DFT results

ordered CuInTe1.5S0.5 (space group C2, monoclinic) | HSE06 | me* 0.10 m_e
CdHg5S4Te2 (space group P3m1), +1% uniaxial strain along [11-20] | HISS | calculated Eg 0.00 eV